Y6CdSi2S14 in P3 was studied in r2SCAN, where its volume equals 21.0 A^3/atom.
Within r²SCAN+U, CeYbAl2O6 in Imm2 is found to have an average volume of cerium atoms by Bader partitioning of 15.3 Å^3, an average volume of ytterbium atoms by Bader partitioning of 12.5 Å^3, an average volume of aluminum atoms by Bader partitioning of 3.1 Å^3 and an average volume of oxygen atoms by Bader partitioning of 11.6 Å^3.
RbBa(BF4)F2 in P1 was studied in HSE06, where its computed smallest direct gap equals 8.60 eV and its computed Eg (with SOC) equals 8.50 eV.
Within r2SCAN, orthorhombic SnZnMg6 in Amm2, no. 38 is found to have a computed Eg of 0.00 eV.
trigonal Pt2FeO6 in P-31m, no. 162 was studied in r2SCAN, where its iron 3d occupation number per atom equals 5.8, its EF-referenced center of mass of the occupied Fe 3d partial DOS equals -4.31 eV, its platinum 5d occupation number per atom equals 7.5, its EF-referenced center of mass of the occupied Pt 5d partial DOS equals -4.28 eV, its oxygen 2p occupation number per atom equals 4.9 and its EF-referenced center of mass of the occupied O 2p partial DOS equals -3.93 eV.
Within r2SCAN, tetragonal GeV4Se8 in I-4m2, no. 119 is found to have a Ge local moment of 0.03 μB and a V local moment of 1.78 μB.
orthorhombic WVB2 in Amm2, no. 38 was studied in r2SCAN, where its main component Vzz of the EFG tensor at V equals -0.55 ×10²¹ V/m², its η of the EFG at V equals 0.57, its magnitude of CQ(V) equals 0.695 MHz, its V NQR frequency ν_NQR (highest line) equals 0.144 MHz, its main component Vzz of the EFG tensor at W equals -7.67 ×10²¹ V/m² and its η of the EFG at W equals 0.81.
Within HSE06, orthorhombic ZrNa2GeS5 in Cmc2_1, no. 36 is found to have a computed Eg of 1.94 eV.